Calculated properties

K2SiAsP in Ima2 was studied in PBEsol+D3(BJ), where its excess enthalpy over a mechanical mixture of Ibam K2SiP2 and Ibam K2SiAs2 equals 2.906 meV atom⁻¹ and its harmonic mean of the directional hole effective masses equals 0.745 m0.